{"formula": "Ca2H5Rh", "sg": "I4mm", "xc": "r2SCAN shifted to the HSE06 gap", "ordinary refractive index at 589 nm": 2.81, "refractive index for 589 nm light polarised parallel to the c-axis": 2.70}
{"formula": "Ag2CdSSiTe3", "sg": "Cm", "xc": "r2SCAN+rVV10 shifted to the HSE06 gap", "RI at 589 nm (along a)": 3.08, "refractive index nb at 589 nm": 3.25, "refractive index at 589 nm normal to the ab plane": 3.33}
{"formula": "F3V", "sg": "P2_1/c", "xc": "r2SCAN+U shifted to the HSE06 gap", "real part of the refractive index at 589 nm with the electric field 49° off the a axis": 1.60, "refractive index nb at 589 nm": 1.65, "RI at 589 nm (22° from the c axis)": 1.67, "lab value": "F3V (R-3c): refractive index = 1.536 (at 589 nm, in the basal plane)"}
{"formula": "C17H15ClO", "sg": "P-1", "xc": "r2SCAN+rVV10 shifted to the HSE06 gap", "refractive index n for 589 nm light polarised nearly perpendicular to (010)": 1.60, "real part of the refractive index at 589 nm with the electric field 18° off the a axis": 1.93, "RI at 589 nm (28° from the c axis)": 2.43}
{"formula": "AgC3O2N4H3", "sg": "P-1", "xc": "r2SCAN+rVV10 shifted to the HSE06 gap", "real part of the refractive index at 589 nm with the electric field 45° off the a axis": 1.67, "refractive index at 589 nm in a direction 35° from the b axis": 1.79, "n (λ = 589 nm, E along another direction 45° from a)": 1.93}
{"formula": "Cl6CsRbSn", "sg": "P312", "xc": "r2SCAN+rVV10 shifted to the HSE06 gap", "ordinary refractive index at 589 nm": 1.63, "refractive index for 589 nm light polarised parallel to the c-axis": 1.62}
{"formula": "Ba2O6PrW", "sg": "C2/m", "xc": "r2SCAN+U shifted to the HSE06 gap", "real part of the refractive index at 589 nm with the electric field 25° off the a axis": 2.24, "refractive index at 589 nm in a direction 43° from the b axis": 2.36, "RI at 589 nm (44° from the c axis)": 2.39}
{"formula": "Br4CaSr", "sg": "P2/m", "xc": "r2SCAN+rVV10 shifted to the HSE06 gap", "refractive index along a* (λ = 589 nm)": 1.76, "refractive index nb at 589 nm": 1.79, "refractive index for 589 nm light polarised parallel to the c-axis": 1.79}